Computed values

- o-HfO2 [Pca21], Ti-H pair (Ti_Hf–H_i), charge -2, spin 1/2, about C1 symmetry, nucleus: O with 2 Hf at 2.05 to 2.07 Å, 1 Ti at 2.08 Å and 1 H at 2.34 Å, 2.08 Å from the atom with the most spin: r2SCAN on HSE06 geometries (remark: the electron may be partly the host's own; in a test radical the isotropic part was over 25% off the all-electron value) ¹⁷O isotropic hyperfine coupling constant 3.40 MHz, axial component of the ¹⁷O hyperfine tensor, (A∥ − A_iso)/2 -1.17 MHz
- Sn at the Σ11 (113)[1-10] symmetric tilt grain boundary in fcc Rh, substituting for Rh, 2.78 solute atoms per nm²: LAK + Landauer transport (remark: the same calculation in r2SCAN missed its lab check on pure metals' clean boundaries; may not be converged) solute contribution to the specific grain boundary resistance 0.198 fΩ m², RA product 0.384 fΩ m², mean electron reflection probability 47.8 %, areal Landauer conductance 1.245 ×10¹⁵ S/m²
- interstitial H in amorphous In-Ga-Sn oxide (In:Ga:Sn = 1:1:1), charge +1, as a hydroxyl whose O is bonded to Sn at 1.99 Å, In at 2.47 Å, with the next O 2.13 Å from H: r²SCAN (remark: a learned potential made the glass; this method's wavenumbers just missed their lab check) harmonic ν(O-H) 3667 cm^-1, R_O-H 0.970 Å, Bader charge of the hydrogen atom 0.61 e
- C dangling bond (backed by three C, a C on a Si site of the top layer) with added O near the interface of SiO2 on the polar faces of 4H-SiC (model 4), 1.1 Å into the 4H-SiC from interface 1, the Si face, (0001), of 4H-SiC against SiO2: HISS (remark: one site in one model; the site was built around H, so may be tight; a lower structure may be missing; the passivant also bonds to other atoms; the defect moves or rebonds away from this site; not checked against measurements) energy released on binding a free O atom, with the defect in charge state +1 both before and after 4.11 eV, binding energy relative to an isolated O atom (positive if bound) with the Fermi level at the 4H-SiC valence band maximum 4.11 eV
- clean cobalt (0001) surface, reaction WCl4* → WCl3* + Cl* (further dissociation; following WCl5 → WCl4* + Cl*; the grafted W is bonded to four Co of the surface), 0.84 nm² cell: rev-vdW-DF2//r2SCAN+rVV10 (remark: not checked against measurements) ΔE‡ 0.21 eV, reverse reaction barrier, largest minimum-to-saddle-point rise 0.39 eV
- W_Ga with added H near the a-Al2O3/a-InGaZnO4 interface, 2.6 Å into the amorphous InGaZnO4 from interface 2: HISS (remark: one site in one model; includes a wider rearrangement of the stack; an unsure charge correction; its depth differs with its charge; not checked against measurements) passivation reaction energy referenced to H2 molecules, with the Fermi level at mid-gap of amorphous InGaZnO4 (negative = exothermic) -2.51 eV
- cubic Y2O3 [Ia-3], Al-vacancy pair (Al_Y–Vac_O), charge +1, C1 symmetry: r²SCAN ⟨d(Al–O)⟩ over 4 O neighbors of the defect Al 1.859 Å, total magnetic moment (spin contribution) 1 μB
- the gas-phase abstraction Sc(N(CH3)2)3 + NH2 → Sc(CH3NCH2)(N(CH3)2)2 + NH3: ωB97X-D3(BJ) Hirshfeld charge q(Sc) in the first product 0.60 e, N–H internuclear separation for the new bond in the second-listed product 1.01 Å, MBO(N–H) for the new bond in the second product 1.00, Hirshfeld partial charge q(N) in the second product -0.33 e
- cubic diamond (C), substitutional S dopant (S_C), charge -1, spin 1/2, about C2v symmetry, nucleus: C with 4 C at 1.52 to 1.55 Å, 3.75 Å from the atom with the most spin, mean of 4 alike: r2SCAN on HSE06 geometries (remark: probably depends on the cell's size) Voronoi atomic spin population ρ 0.012 electrons
- an N vacancy with added F near the interface of Si3N4 on the polar faces of GaN, 1.5 Å into the amorphous Si3N4 from interface 1, the Ga face, (0001), of GaN against Si3N4: TASK (remark: one site in one model; the defect moves or rebonds away from this site; the same calculation in HSE06 missed its lab check) Fermi level position above the GaN VBM where the stable charge state changes between +2 and 0 1.10 eV
- Zn_i in amorphous Zn2SiO4, charge 0, mean over cells' lowest sites: r²SCAN (remark: a learned potential made the glass; charge or spin leaves the guest in some cells) QB(Zn) 1.18 e, M_tot 0.0 μB
- amorphous In-Ga-Zn oxide (In:Ga:Zn = 1:4:1), O atom (neighbours Ga at 1.85 Å (which has 4 O), In at 2.06 Å (4 O), Zn at 2.06 Å (4 O); 3.37 Å from the defect) at an O vacancy (charge +2; the missing O was bonded to 1 In, 1 Ga and 1 Zn; nearest metals Ga at 2.0 Å, Zn at 2.3 Å, In at 2.8 Å, Ga at 3.1 Å and Zn at 3.1 Å): r2SCAN with half a core hole (remark: such values missed their lab check; a learned potential made the glass; includes a lasting rearrangement of the glass) O K-edge absorption onset shift relative to the same atom without the defect -0.03 eV, O K-edge NEXAFS centroid shift referenced to the same atom without the defect -0.35 eV
- corundum (Al2O3), W interstitial defect (W_i), net spin 1 μB at charge +1 and 0 μB at charge 0: r²SCAN (remark: this method missed its lab check) transition level ε(+1/0) measured from the VBM 5.45 eV, transition level ε(+1/0) measured down from the CBM 1.70 eV
- N_O with added H near the a-SiO2/a-InGaZnO4 interface, 1.3 Å into the amorphous InGaZnO4 from interface 1: TASK (remark: one site in one model; a metastable level in HSE06; the glass itself may hold the carrier; the passivant doesn't stay bonded at the defect; its depth differs with its charge; the same calculation in HSE06 missed its lab check) (+2/+1) charge transition level above the a-InGaZnO4 VBM 0.05 eV, (+1/0) charge transition level above the a-InGaZnO4 VBM 0.51 eV
- on-surface decomposition of Al(CH3CH(CH2)CH3)2Br* to Al(CH3CH(CH2)CH3)2* and Br* on D0₂₃ ZrAl3(110) with Al termination: harmonic transition-state theory on optB88-vdW//rev-vdW-DF2 (remark: the same calculation in rev-vdW-DF2 missed its lab check on barriers; a lower path, on which other bonds change too, may exist) log10(kf/s⁻¹) at 200 °C 10.7, log10(kf/s⁻¹) at 300 °C 11.0, log10(kf/s⁻¹) at 400 °C 11.2, common logarithm of the rate constant of the back reaction in s⁻¹ per site, at 300 °C and unit coverages 9.3, log₁₀ of the surface reaction probability per collision from the gas phase at 300 °C 0.0
- adsorbate-free Ni(111) surface, ordered monolayer of the phosphonic acid C12H11O3P (R-PO(OH)2 → RPO3H* + ½ H2, R = biphenyl-4-yl), 4.81 molecules per nm², 2 per cell: rev-vdW-DF2 average number of bonds to the surface 2 per molecule, mean bond length between adsorbate O and surface Ni 1.96 Å
- amorphous In-Ga mixed oxide with a molar In-to-Ga ratio of 2:1, Ga atom (bonded to 5 O; to 4 O without the defect; 3.25 Å from the defect) at an O vacancy (charge +2; the missing O was bonded to 2 In and 1 Ga; nearest metals Ga at 2.0 Å, In at 2.3 Å, In at 2.5 Å, Ga at 2.7 Å and In at 3.0 Å): r²SCAN (remark: such values missed their lab check; a learned potential made the glass; the sign means little, as η is near 1) C_Q (e²qQ/h) of ⁷¹Ga -21.5 MHz, EFG tensor asymmetry 0.98
- one carbon atom on suspended defect-free monolayer 1H-WS2: HSE06-D3(BJ) on r2SCAN+rVV10 geometries (remark: barely checked against measurements; a lower state that displaces an atom of the sheet isn't counted) binding energy at the most stable site (relative to the free atom, positive if bound) 2.79 eV
- a-InGaZnO (In:Ga:Zn = 2:3:1), O atom (bonded to 2 Ga and 1 Zn; 1.90 Å from the defect) at interstitial H (charge +1; as a hydroxyl; nearest metals Zn at 2.5 Å, Ga at 2.6 Å, In at 2.6 Å, In at 2.7 Å and In at 2.7 Å): LAK on r2SCAN geometries (remark: such values missed their lab check; a learned potential made the glass) ¹⁷O C_Q 5.59 MHz
- 4-atom Au cluster on TiN(111) terminated by a complete F layer at the positions of the next N layer, lowest form found, unreacted with the surface: PBEsol (remark: the same calculation in r2SCAN+rVV10 missed its lab check; a larger cell may hold a lower, longer shape; rests on an intact structure that is metastable against reacting with the surface; an idealized termination) excess energy per atom relative to the bulk metal 1.90 eV, energy released per atom on forming the adsorbed cluster from free gas-phase atoms (positive if exothermic) 1.83 eV, fragmentation energy into adsorbed clusters of 2 and 2 atoms 1.63 eV
- aqueous Zn(OH)(H2O)2-TeH + OH⁻ reaction (Zn–Te cleavage, ZnTe cluster model), 3 further explicit waters, etchant at 1 mol/L, hydrolysis: r2SCAN-D4/SMD//B3LYP-D4 (remark: this method missed its lab check; includes the metal's uptake of water; the metal may hold too few waters) ΔG(separated reactants → reactant complex) at 25 °C -36.6 kJ/mol, ΔG(separated reactants → TS, 25 °C) for concerted Zn–O formation and Zn–Te cleavage 6.6 kJ/mol, ΔG of the product complex vs. separated reactants (25 °C) -2.2 kJ/mol
- gas-phase reaction MoCp2 + C6H5OH → MoH(OC6H5)Cp2, second reactant: a molecular model of a phenolic hydroxyl; surface modeled: an oxidised carbon mask, or a resist: r2SCAN-D4//ωB97X-D3(BJ) (remark: not checked against measurements) ΔH‡(298 K) relative to separated reactants on the singlet surface 15.4 kJ/mol
- cubic ordered Mg0.75Cd0.25Te [P-43m], Cr atom occupying a Mg lattice site (Cr_Mg), an ordered alloy: r2SCAN+rVV10 with HSE06 band edges (remark: this method missed its lab check) q_min (lowest stable charge state) -1 e
- diffusion of the Cu vacancy in bulk θ-CuAl2: PBEsol (remark: the same calculation in r2SCAN missed its lab check) migration energy (Em) 0.78 eV